bismuth selenoiodide (Pnma, no. 62) | HSE06 + SOC | undoped carriers of each sign (600 K) 3.8e+14 per cm³
Ru3Ir (Pmmn, no. 59), Ir-193 Mossbauer data | r²SCAN | quadrupole splitting (Ir) -0.31 mm/s | field gradient Vzz (Ir) -1.98 ×10²¹ V/m² | field gradient's asymmetry (Ir) 0.15
CuBS2 (P2_1, no. 4) | r²SCAN | rms displacement at 298 K (Cu, a) 0.113 Å | rms displacement at 298 K (Cu, b) 0.128 Å | rms displacement at 298 K (Cu, c) 0.107 Å | rms displacement at 298 K (B, a) 0.115 Å | rms displacement at 298 K (B, b) 0.099 Å | rms displacement at 298 K (B, c) 0.088 Å
CaIrPd (Imma), 193Ir Mössbauer spectrum | r²SCAN | quadrupole splitting (Ir) -2.36 mm/s | field gradient Vzz (Ir) -15.0 ×10²¹ V/m² | field gradient's asymmetry (Ir) 0.38
W2Ru5Ir (Amm2, no. 38) | r²SCAN | field gradient Vzz (Ir) -8.32 ×10²¹ V/m² | field gradient's asymmetry (Ir) 0.14 | quadrupole coupling size (Ir) 164 MHz | highest NQR line (Ir) 82.4 MHz
VMoPt2 (P4/mmm) | r2SCAN + SOC | orbital moments (spins along c, Mo) -0.009 μB | orbital moments (spins along a, Mo) 0.012 μB
Y3Sc2Mg2 (Cmmm, no. 65) | r²SCAN | quadrupole coupling size (Mg) 4.49 MHz | highest NQR line (Mg) 1.24 MHz
AgIrF5 (C2/c, no. 15), Ir-193 Mossbauer data | r²SCAN | quadrupole splitting (Ir) -3.16 mm/s | field gradient Vzz (Ir) -20.1 ×10²¹ V/m² | field gradient's asymmetry (Ir) 0.35